With r2SCAN+rVV10, we obtain for wurtzite-type AlN with In substituting 8.33% of the cations in c-axis-oriented columns (no external stress, supercell composition Al$_{44}$In$_4$N$_{48}$) a cell volume per cation of 21.46 Å³, a c-to-a ratio of 1.605 and a mean internal coordinate u of 0.3812.
With CCSD(T)//ωB97X-D3(BJ), we obtain for the gas-phase electron-impact dissociative ionization e + As(O)H → AsO⁺ + H + 2e (remark: not checked against measurements) a thermochemical threshold E$_{th}$(0 K) of 10.77 eV.
With rev-vdW-DF2, we obtain for solid Ta(C19H33N3)(NMe2)3 (C19H33N3 has SMILES C1CCC(N=C([N-]C2CCCCC2)[N-]C2CCCCC2)CC1) (molecular crystal, space group P-1, 2 formula units per primitive cell) (remark: this method missed its lab check on differences between like compounds; this functional's sublimation energies depend on the pseudopotentials) a magnitude of the static lattice energy (vibrations neglected) of 166.0 kJ mol⁻¹, a latent heat of sublimation at 298 K, estimated by subtracting 2RT from the static energy of 161.1 kJ mol⁻¹, a ΔE (crystal → unrelaxed gas-phase molecules) of 179.8 kJ mol⁻¹ and an energy change on relaxing an isolated molecule from its crystal geometry of -13.8 kJ mol⁻¹.
With PBEsol + a wind-force scattering model, we obtain for the jump of one solute Ag atom into a neighboring Nb vacancy in Nb in Im-3m (2.86 Å jump with fractional vector 0.5, 0.5, 0.5) (remark: the same calculation in r2SCAN missed its lab check; its sign is often wrong in transition metals) an electromigration wind-force coefficient K, Z*$_{wind}$ × ρ, with j parallel to the jump vector (negative = force in the direction of electron flow) of 30 μΩ cm.
With PBEsol on HSE06 geometries, we obtain for $\mathrm{Vac_{Si}}$–$\mathrm{Ge_{Si}}$ in Si-I (spin-1/2 center with charge +1, near-Cs symmetry) (remark: sensitive to the k-mesh) a total net spin on germanium atoms of 0.08 electrons and a total net spin on silicon atoms of 0.92 electrons.
With LAK + Landauer transport, we obtain for the Σ43 (335)[1-10] symmetric tilt grain boundary in CsCl-type IrAl (remark: the same calculation in r2SCAN missed its lab check on pure metals' clean boundaries; may not be converged) a specific resistance of 5.46 fΩ m², an average electron reflection coefficient of 60.7 % and a Landauer G/A of 0.1111 ×10¹⁵ S/m².
Calculations on a single gas-phase pair of neutral Rh and Lu atoms (unrestricted formalism, lowest electronic state obtained) with scalar-relativistic PBE0 (remark: unlike r2SCAN's) yield an excess of α over β electrons at an interatomic distance of 0.8 Å of 0.00.
Calculations on the gas-phase dissociative ionization e⁻ + MeNH2 → CH2NH2 + H⁺ + 2 e⁻ (parent molecule: methylamine) with r2SCAN-D4//ωB97X-D3(BJ) yield a thermochemical threshold E$_{th}$(0 K) of 17.31 eV.